With r²SCAN, we obtain for rhombohedral Cs3 Ga6 Ir1 S12 [#146] a mass density of 3.10 g/cc and a cohesive energy of the solid of 3.75 eV atom⁻¹.
With r²SCAN+rVV10, we obtain for tetragonal Ga2 Te3 [#136] a V/N of 31.9 Å^3/atom.
With r²SCAN+rVV10, we obtain for orthorhombic Hf1 O6 Th2 [#71] a mass density of 10.30 g/cc, a formation energy ΔE_cp relative to the most competing phases of 109 meV/atom and a cohesive energy of the solid of 8.07 eV atom⁻¹.
Calculations on the (101) surface plane of orthorhombic Ag5 Ga6 O12 [#59] with r²SCAN yield an E_surf of 1.01 J m⁻².
Calculations on monoclinic Hf5 N10 Pa3 Sr2 [#12] with r²SCAN yield a bulk modulus B of 211 GPa.
Calculations on Cu24Al7Pb [Fm-3m] with r²SCAN yield a magnetization M of 0.00 μB/atom.
Calculations on Ge replacing As (Ge_As) in orthorhombic As1 S3 Sc1 [#62] with the study of a defect (r²SCAN+rVV10, against HSE06's band edges) yield a defect formation energy at mid-gap under the most favorable growth conditions of 0.67 eV.
Calculations on LaScSe3 [Pnma] with HSE yield a magnetization M of 0.00 μB/atom.
With r²SCAN, we obtain for orthorhombic Al1 Be1 Gd1 O4 [#62] an E_f of -3.32 eV atom⁻¹.
Calculations on the (2-1-14) surface of Y8(CN2)3N6 [P-31m] with r²SCAN yield a non-dissociative CH4 adsorption energy with the r2SCAN functional of -0.25 eV.
Calculations on orthorhombic Au6 Ca3 Cu1 Ge4 [#44] with r²SCAN yield a mass density of 10.08 g/cc, a formation energy ΔE_cp relative to the most competing phases of 22 meV/atom, a cohesive energy of the solid of 3.81 eV atom⁻¹ and a density of states at the Fermi level of 0.32 per eV per atom.
With r²SCAN, we obtain for orthorhombic B2 O6 W1 [#31] a G-modulus of 27 GPa and a Young's modulus (Y) of 59 GPa.
Calculations on tetragonal Ge2 La2 Pd1 Ru1 [#115] with r²SCAN yield a magnetization M of 0.06 μB/atom.
Calculations on orthorhombic Co1 Cs2 O4 [#62] with r²SCAN yield a maximum on-site magnetic moment of 1.55 μB, a J_s of 0.00 T and an energy by which FM order is favored over the best competing order of -6.8 meV per magnetic atom.
With r²SCAN, we obtain for orthorhombic Cd1 O3 Zr1 [#62] a G-modulus of 78 GPa and a Young's modulus (Y) of 205 GPa.
With r²SCAN, we obtain for orthorhombic Al3 Au1 [#63] (NSP calculation) an E_f of -0.25 eV atom⁻¹.
With learned potential, on a structure that it relaxed and DFT didn't, we obtain for the (100) surface plane of pyrite-type PtBi2 [#205] an adsorption energy of CO predicted by a machine-learned interatomic potential on its own optimized structure, with no DFT optimization of -0.57 eV.
Calculations on the (102) surface plane of tetragonal Ba4 Ge3 Sr1 [#140] with GGA-PBEsol yield an E_surf of 0.55 J m⁻².
Calculations on Ba3Sb2O [Pbam] with r²SCAN+rVV10 yield a magnetization M of 0.00 μB/atom.
Calculations on rhombohedral ordered Mg0.5Hg0.5O [#166] with HSE yield an E_f of -1.52 eV atom⁻¹.
With r²SCAN, we obtain for the (013) surface plane of orthorhombic Eu1 O6 Sc4 [#63] a work function Φ of 3.19 eV.
Calculations on tetragonal Be2 I1 P1 [#122] with r²SCAN yield a computed band gap of 2.14 eV.
Calculations on orthorhombic Al1 Co2 Ge1 [#51] with r²SCAN yield a bulk modulus B of 187 GPa.
Calculations on the (213) surface plane of chalcopyrite BeGeP2 with r²SCAN (remark: may be polar) yield an E_surf of 1.29 J m⁻².